Calculated properties

Q: What does rev-vdW-DF2 give for the band of the Mo-O stretch of O bonded to Mo and Si (mixed with the Si-O stretch of O bonded to Mo and Si; one mode per cell) at the reacting site before the step O-MoCl4* + NH3 → O-MoCl3(NH2)* + HCl (earlier: MoCl5 binds at O-H and loses Cl as HCl) on α-cristobalite SiO2(101) with 4.9 single silanols per nm² (1.6 nm² cell)?
A: The bond length averaged over the stretching bonds is 1.803 Å.

Task: estimate the transition-state theory on rev-vdW-DF2//r²SCAN+rVV10 result for MoO2Cl2 adsorbed on a full inhibitor layer of CF3COOH (bound by CF3COOH + OH* → C2O2F3* + H2O; 3.6 per nm²), less one molecule per cell, on a-Al2O3 (7.2 OH/nm²) (1.11 nm² cell, gas at 10 Pa) (remark: not checked against measurements; one patch of a glass that a learned potential made; the slab has a lower form; with estimated vibrations).
Answer: log10 of the equilibrium fractional coverage of the molecular (non-dissociated) precursor state at 400 °C, ignoring its reactions -7.6

Q: What does RPBE give for CdTe (space group F-43m) (in tension along [100], other stresses relaxed) (remark: not checked against measurements; in r2SCAN an instability sets in before the peak)?
A: The engineering strain at the peak of the tensile stress–strain curve is 42.5 %.

Q: What does HSE06 on r²SCAN geometries give for an In atom (bonded to 5 O; 3.51 Å from the defect) at an O vacancy holding one H (charge -1; as H on metal; the missing O was bonded to 1 In and 3 Ga; nearest metals Ga at 1.5 Å, Ga at 2.1 Å, Ga at 2.1 Å, In at 2.3 Å and In at 3.5 Å) in In-Ga-O in the amorphous phase (In:Ga at. ratio 1:5) (remark: such values missed their lab check, which had only other elements; a learned potential made the glass; metals trap two of the electrons, and in HSE06 such forms are almost never as stable as charge +1)?
A: The ¹¹⁵In C_Q is -159 MHz.

Task: estimate the r²SCAN result for Si substituting for Al at the Σ5 (310)[001] symmetric tilt grain boundary in θ-CuAl2 (substituting for Al 2.2 Å from the boundary plane, one solute atom per 0.91 nm²) (remark: not checked against measurements).
Answer: E_seg vs. substitutional solute in bulk CuAl2 (E_seg < 0: segregation favored) 0.07 eV

Task: estimate the PBE0-D3(BJ)//ωB97X-D3(BJ) result for the gas-phase dissociative electron attachment e⁻ + GeMe3(Me-amd) → GeMe3 + Me-amd⁻ (Me-amd: N,N'-dimethylacetamidinato) (remark: not checked against measurements).
Answer: thermochemical onset at 0 K 1.67 eV

Q: What does r²SCAN give for an interstitial Sr in organosilicate glass (SiCOH) with CH2 making up a quarter of the inter-silicon bridges (charge +2, mean over cells' lowest sites) (remark: the glass is a bond-switching model)?
A: The Bader charge on the Sr atom is 1.72 e and the total spin moment of the cell is 0 Bohr magnetons.

Task: estimate the r²SCAN + harmonic transition-state theory result for an interfacial Si dangling bond (O₂Si back-bonds) at the Si(110)/SiO2 interface (1.4 Å into the amorphous SiO2 from interface 1, total charge 0, reaction: Si• + H2O → Si-OH + H) (remark: one path at one site in one model; the released atom ends up bonded, not free; an end point may not be fully relaxed; more than one step, with one saddle converged; only H's modes are counted; no tunnelling; not checked against measurements).
Answer: hydrogen/deuterium rate ratio of the back reaction at 125 °C 1.7 and hydrogen/deuterium rate ratio of the back reaction at 400 °C 1.5

Q: What does r²SCAN ΔSCF give for fluorine on the oxygen site in cubic Y2O3 (charge +1, atom: O with 4 Y at 2.18 to 2.35 Å, 4.6 Å from the defect) (remark: such values missed their lab check)?
A: The EB(O 1s) − EB(O 1s, perfect crystal) is 0.45 eV, the O 1s initial-state CLS vs. defect-free bulk is 0.41 eV and the core-hole screening component of the oxygen 1s XPS chemical shift vs. the defect-free crystal is 0.04 eV.

Task: estimate the r²SCAN-D4//PBE0-D3(BJ) result for the gas-phase reaction Mo(NtBu)2H(NMe2) → Mo(NtBu)2 + HNMe2 (remark: not checked against measurements; the saddle lies below the separated products; the products need a change of spin).
Answer: ΔH‡_298K for a single step 185.5 kJ mol⁻¹

Q: What does PBEsol ΔSCF on r²SCAN+rVV10 geometries give for a Si atom (in H3NSi3; bonded to H and N, and to 3 Ir of the surface) of reacted trisilylamine (split into H3NSi3 (on Ir) and 6 × H (on Ir)) on clean (111) surface of iridium (coverage 0.98 per nm²) (remark: not checked against measurements; other products may be lower)?
A: The Si 2p3/2 CLS (reference: Si bonded to 3 H and N in SiH3(NSi2H6) gas, WF of the adsorbate-free surface added) is -1.23 eV.

Q: What does HSE06 give for Ag on Si's site in diamond cubic Si (space group Fd-3m) (charge 0, spin 1/2, about Cs symmetry, nucleus: Si with 3 Si at 2.32 to 2.35 Å and 1 Ag at 2.48 Å, 3.97 Å from the atom with the most spin) (remark: not the lowest state that a search found; not HSE06's ground state; may be spin-contaminated; sensitive to the k-mesh)?
A: The N↑ − N↓ in the atom's Voronoi cell is -0.290 electrons, the Ns↑ − Ns↓ in the atom's PAW sphere is -0.018 electrons, the integrated p spin density inside the atomic PAW sphere is -0.120 electrons and the integrated d spin density inside the atomic PAW sphere is 0.004 electrons.

Q: What does r²SCAN give for Cr-doped polar orthorhombic ZrO2 (Pca2₁) with Cr on 18.8% of cation sites and charge-compensating vacancies on 4.69% of O sites (stress-free, one quasi-random Zr26Cr6O61 cell, single domain, axis 1 the long one and 3 along the polarization as counted from fluorite) (remark: not checked against measurements; the polar phase is strongly distorted)?
A: The piezoelectric coefficient d33 is -6.4 pm/V, the piezoelectric coefficient d31 is -0.6 pm/V, the piezoelectric coefficient d32 is -2.1 pm/V, the piezoelectric coefficient d15 is -1.0 pm/V, the piezoelectric coefficient d24 is 6.5 pm/V and the d33,f with in-plane substrate clamping, along c is -6.90 pm/V.

Task: estimate the optB88-vdW//rev-vdW-DF2 result for the reaction Rh(acac)(cod)* → Rh(CH3C(O)CHC(CH2)O)(cod)* + H* on Rh(111) precovered with 5.7 NH per nm² (1.57 nm² cell, acac: acetylacetonate, cod: 1,5-cyclooctadiene) (remark: the same calculation in rev-vdW-DF2 missed its lab check on clean surfaces' barriers; any barrier to entering the layer is left out).
Answer: transition-state energy relative to the gas-phase reactant 0.04 eV

Q: What does r²SCAN+rVV10 give for AlMe2(OiPr) adsorbed on hydroxylated monoclinic ZrO2(-111), with 4.5 bridging OH per nm² (coverage 0.75 per nm², intact) (remark: a bond of the surface opens)?
A: The distortion energy of the surface on adsorption is 0.84 eV, the adsorbate preparation energy is 1.10 eV, the ΔE_int of the deformed adsorbate and slab is -5.09 eV and the nonlocal dispersion component of E_ads is -0.55 eV.

Task: estimate the rev-vdW-DF2 result for the transfer of one chlorine atom from adsorbed Mo(NH2)Cl4 to the Mo/N-terminated β-Mo2N(001) surface to leave adsorbed Mo(NH2)Cl3 (remark: this method puts whole depositions too far uphill).
Answer: energy change of the surface reaction, each species adsorbed on its own -0.70 eV

Task: estimate the B3LYP-D4/C-PCM result for Si-O bond breaking by HF(aq) plus H3O⁺(aq) in SiO2 modeled as a Si(OH)3-OSi(OH)F2 cluster (3 further explicit waters, etchant at 1 mol/L, its parts already together, associative path) (remark: this method missed its lab check).
Answer: rise in G at 25 °C evaluated between the same two points as the ωB97M-V barrier 51.4 kJ mol⁻¹

Q: What does r²SCAN give for β-Ga2O3:Zr (C2/m, [Zr] = 6.3×10²⁰ cm⁻³, on 1.67% of Ga sites) (periodic array of neutral dopants, site beside 6 O, at the undoped r2SCAN lattice, no spin-orbit coupling) (remark: the same calculation in HSE06 missed its lab check)?
A: The height of the Fermi level above the valence band top is 3.839 eV, the increase in the optical absorption threshold energy is 0.882 eV, the m*e,opt is 0.395 mₑ and the unscreened plasma frequency is 1.49 eV.

Task: estimate the r²SCAN+rVV10 result for an F atom (in C2H2F3O2; bonded to C; one of 3 alike) of reacted CF3COOH (turned into C2H2F3O2 (with H from the slab, on Ru)) on Ru(0001), with a full layer of H in fcc hollows (coverage 0.99 per nm²) (remark: other products may be lower).
Answer: F–C bond length 1.34 Å and Δz above the uppermost heavy atom of the adsorbate-free surface 3.5 Å

Task: estimate the PBE0-D3(BJ)//ωB97X-D3(BJ) result for the gas-phase dissociative ionization e⁻ + GaMeI → GaMe + I⁺ + 2 e⁻ (remark: not checked against measurements).
Answer: thermochemical onset at 0 K 12.23 eV

Task: estimate the optB86b-vdW result for 4L WS2 with the stacking sequence AbA/BcB/CaC/AcA (sites lettered from the bottom, anions in capitals) (remark: not checked against measurements).
Answer: vertical distance between the adjacent surface atomic planes of layers 1 and 2, counted from the bottom 3.066 Å, vertical distance between the adjacent surface atomic planes of layers 2 and 3, counted from the bottom 3.063 Å and vertical distance between the adjacent surface atomic planes of layers 3 and 4, counted from the bottom 3.073 Å

Task: estimate the ωB97X-D3(BJ) result for gaseous BH(OH)⁻ (singlet, anion of: hydrido(hydroxo)boron).
Answer: zero point energy (ZPE) 0.624 eV

Task: estimate the LAK on r²SCAN geometries result for an H atom (neighbours In at 2.29 Å (which has 5 O); nearest O at 2.36 and 2.42 Å) with the most spin in its sphere at interstitial H (charge 0; as H on metal; nearest metals In at 2.3 Å, Ga at 3.1 Å, In at 3.1 Å, Zn at 3.2 Å and In at 3.2 Å) in InGaZnO4 in a low-density amorphous state at 5.24 g/cm³ (remark: a learned potential made the glass; this form is never the stable one in HSE06).
Answer: A_iso(¹H) 1220 MHz, ¹H hyperfine coupling tensor principal component (smallest in magnitude) 1216 MHz, principal ¹H hyperfine coupling constant of intermediate magnitude 1220 MHz and principal ¹H hyperfine coupling constant of greatest magnitude 1224 MHz

Q: What does r²SCAN+rVV10 give for one He atom in organosilicate glass (SiCOH) with CH2 as a quarter of its bridges (modelled as Si32C16O48H32) (at one cell's bottleneck, in a ring of 7 Si and 7 O atoms, centred 2.46 Å from the nearest atom of the undisturbed glass, closest contact He to O 2.52 Å) (remark: the glass is a bond-switching model)?
A: The distance covered in the barrier-crossing hop is 4.5 Å, the maximum net host-atom displacement Δr_max for the jump is 0.1 Å, the activation energy for that single hop out of the shallower well (coarser computational settings) is 0.10 eV and the energy barrier for that single jump from its lower-energy side at coarser settings is 0.11 eV.

Q: What does ωB97M-V//ωB97X-D3(BJ) give for the gas-phase dissociation InMeCl⁺ → InCl + CH3⁺ (remark: not checked against measurements)?
A: The ΔE of dissociation at 0 K is 3.42 eV.

Q: What does harmonic transition-state theory on RPBE//rev-vdW-DF2 give for the reaction CCN* → CN* + C* on Si-terminated CoSi2(111) (remark: the surface itself rearranges)?
A: The log10 kb (s⁻¹ per site, unit coverages) at 300 °C is 8.9.

Q: What does ωB97X-D3(BJ) give for the gas-phase protolysis CoCp(CO)2 + CH3OH → Co(CH3O)(CO)2 + CpH?
A: The entropy of the singlet transition state relative to the separated reactants at 298 K and 1 bar is -160.2 J/(mol K) and the ΔZPVE from the separated reactants to the singlet TS is -10.1 kJ mol⁻¹.

Task: estimate the PBEsol result for AlN (wurtzite), Ga content 4.17% and Y content 4.17% of cation sites (stress-free, one quasi-random Al44Ga2Y2N48 cell).
Answer: open-circuit longitudinal sound velocity along the c axis 10.11 km s⁻¹

Q: What does RPBE on r²SCAN+rVV10 geometries give for a short-circuited LaNiO3/KNbO3/LaNiO3 (001) capacitor with a tetragonal P4mm film and NiO2-terminated electrodes (17 cation planes thick, ending in KO, cubic perovskite LaNiO3 strained to fit the film, abrupt single-domain model) (remark: the same calculation in HSE06 missed its lab check; sensitive to spin; carriers spilled into the film in r2SCAN+rVV10, so barriers and fields reflect a pinned band edge, not the interface)?
A: The conduction-band offset from the electrode Fermi level (P away from the interface) is 1.81 eV, the electron SBH at the interface on the head side of the polarization vector is 1.16 eV, the Schottky barrier for holes ΦBp (P away from the contact) is -0.17 eV and the EF − EV at the interface that the polarisation points towards is 0.47 eV.

Q: What does HSE06 give for fluorine interstitial defect in amorphous In-Ga-Zn oxide of metal composition In:Ga:Zn = 1:1:4 (at a site where it rests at charge -1 as a fluoride ion, with F bonded to Zn at 2.06 Å, In at 2.16 Å, Zn at 2.48 Å, Fermi level at the conduction band minimum, against ½F2) (remark: a learned potential made the glass; not checked against measurements; one site in one model)?
A: The formation energy at charge -1 is -3.41 eV.

Q: What does r²SCAN give for a Zn atom (bonded to 4 O; 1.75 Å from the defect) at an O vacancy (charge +2; the missing O was bonded to 1 In, 1 Ga and 2 Zn; nearest metals Zn at 1.7 Å, In at 2.3 Å, Ga at 2.5 Å, Zn at 3.1 Å and Zn at 3.3 Å) in a-InGaZnO (In:Ga:Zn = 1:1:2) (remark: not checked against measurements; a learned potential made the glass; includes a lasting rearrangement of the glass; without the cell's charged background, about 0.2 eV higher per unit of positive charge; with the core hole its sign may differ)?
A: The Zn 1s BE shift (initial state only) vs. mean Zn BE of the defect-free film is 0.15 eV and the ΔEB(Zn 1s, initial state) with respect to the same site in the defect-free cell is 0.35 eV.

Q: What does rev-vdW-DF2 give for substitutional Ge at a top-layer Al site of the Al-terminated Al3Ta(110) surface (remark: this method missed its lab check on pure metals)?
A: The energy to replace one aluminum atom with germanium using the elemental solids as reservoirs is -0.06 eV and the solute segregation energy (zero at the corresponding site 5.3 Å deep, negative where this site is more stable) is -0.58 eV.